Calculated properties

bare monoclinic ZrO2(-111), surface Zr atom (bonded to 6 O, and to N of the adsorbate; 0.9 Å below the adsorbate-free surface's top heavy atom; one of 3 alike) beside reacted Zr(NMe2)4 (split into C6H18N3Zr (on O and Zr) and C2H6N (on Zr)), coverage 0.75 per nm² by HSE06 ΔSCF on r2SCAN+rVV10 geometries (remark: its lab check passed, but had no case like this; its calibration, in a metal, may not carry over; other products may be lower; less sure for a transition metal in a compound) => zirconium 3d5/2 ionisation energy referred to the adsorbate-free surface's vacuum level after calibration against a single measured line 186.60 eV
α-cristobalite SiO2(101) with 4.9 single silanols per nm², Zr atom (in C7H12NZr; bonded to H, N and 5 C, and to O of the surface) of the adsorbed product of the step O-Zr(C5H5)(NMe2)2* → O-ZrH(C5H5)(NMe2)* + MeN=CH2 (earlier: ZrCp(NMe2)3 binds at O-H and loses NMe2 as HNMe2), coverage 0.61 per nm² by PBEsol ΔSCF on r2SCAN+rVV10 geometries (remark: its lab check passed, but had no case like this; its calibration, in a metal, may not carry over; the product may have lower forms; less sure for a transition metal in a compound) => zirconium 3d5/2 ionisation energy referred to the adsorbate-free surface's vacuum level after calibration against a single measured line 186.34 eV
gaseous zirconium tetrabromide (ZrBr4), Zr atom (bonded to 4 Br), in the isolated-molecule limit by r2SCAN ΔSCF on r2SCAN+rVV10 geometries (remark: its lab check passed, but lacked some of these elements; its calibration, in a metal, may not carry over; less sure for a transition metal in a compound) => Zr 3d5/2 core ionization energy (vacuum-level reference, calibrated using one measured peak) 188.80 eV
(0001)-oriented β-Si₃N₄ with surface concentrations of 6.0 × 10¹⁴ NH₂/cm² and 6.0 × 10¹⁴ NH/cm², Zr atom (in C6H18N3Zr; bonded to 3 N, and to 2 N of the surface) of the adsorbed product of the step N-H* + Zr(NMe2)4 → N-Zr(NMe2)3* + HNMe2, surface concentration Γ = 0.67 nm⁻² by r2SCAN ΔSCF on r2SCAN+rVV10 geometries (remark: its lab check passed, but had no case like this; its calibration, in a metal, may not carry over; the product may have lower forms; less sure for a transition metal in a compound) => zirconium 3d5/2 ionisation energy referred to the adsorbate-free surface's vacuum level after calibration against a single measured line 184.18 eV
uncovered (111) face of copper, Zr atom (bonded to 4 Cl, and to 5 Cu of the surface) of intact adsorbed ZrCl4, surface concentration Γ = 1.14 nm⁻² by PBEsol ΔSCF on r2SCAN+rVV10 geometries (remark: its lab check passed, but had no case like this; its calibration, in a metal, may not carry over; less sure for a transition metal in a compound) => Zr 3d5/2 BE (vs. EF, one-point calibration to experiment) 180.39 eV
InGaZnO₄ (amorphous, bare surface), Zr atom (bonded to 4 N, and to 2 O of the surface) of intact adsorbed Zr(NMe2)4, surface concentration Γ = 0.86 nm⁻² by PBEsol ΔSCF on r2SCAN+rVV10 geometries (remark: its lab check passed, but had no case like this; one small patch, and a learned potential made the glass; partly dissociated, with a bond stretched by over 18%; its calibration, in a metal, may not carry over; less sure for a transition metal in a compound) => zirconium 3d5/2 ionisation energy referred to the adsorbate-free surface's vacuum level after calibration against a single measured line 187.01 eV
bare MgO(100) surface, Zr atom (bonded to 3 N and 5 C, and to O of the surface) of intact adsorbed ZrCp(NMe2)3, surface concentration Γ = 0.71 nm⁻² by PBEsol ΔSCF on r2SCAN+rVV10 geometries (remark: its lab check passed, but had no case like this; its calibration, in a metal, may not carry over; a bond of the surface opens; less sure for a transition metal in a compound) => zirconium 3d5/2 ionisation energy referred to the adsorbate-free surface's vacuum level after calibration against a single measured line 185.30 eV
p(2×2)-O/Ir(111) (0.25 ML, fcc hollow), Zr atom (bonded to 4 N, and to O and Ir of the surface) of intact adsorbed Zr(NMe2)4, surface concentration Γ = 0.98 nm⁻² by r2SCAN ΔSCF on r2SCAN+rVV10 geometries (remark: its lab check passed, but had no case like this; its calibration, in a metal, may not carry over; less sure for a transition metal in a compound) => Zr 3d5/2 BE (vs. EF, one-point calibration to experiment) 180.13 eV
(OH + H)/Si(100)-(2×1) (one pair per dimer, all OH on one side of the row), Zr atom (in C11H24N3Zr; bonded to 3 N and 5 C, and to O of the surface) of reacted ZrCp(NMe2)3 (turned into C11H24N3Zr (with H from the slab, on O)), surface concentration Γ = 0.85 nm⁻² by HSE06 ΔSCF on r2SCAN+rVV10 geometries (remark: its lab check passed, but had no case like this; its calibration, in a metal, may not carry over; other products may be lower; less sure, as electrons probably drifted into a level that the hole pulls down; less sure for a transition metal in a compound) => zirconium 3d5/2 ionisation energy referred to the adsorbate-free surface's vacuum level after calibration against a single measured line 185.38 eV
hydroxylated α-Al₂O₃(0001) surface with 15.3 bridging OH groups per nm², Zr atom (in Cl3Zr; bonded to 3 Cl, and to 3 O of the surface) of the adsorbed product of the step O-H* + ZrCl4 → O-ZrCl3* + HCl, surface concentration Γ = 0.73 nm⁻² by PBEsol ΔSCF on r2SCAN+rVV10 geometries (remark: its lab check passed, but had no case like this; its calibration, in a metal, may not carry over; the product may have lower forms; less sure for a transition metal in a compound) => zirconium 3d5/2 ionisation energy referred to the adsorbate-free surface's vacuum level after calibration against a single measured line 185.87 eV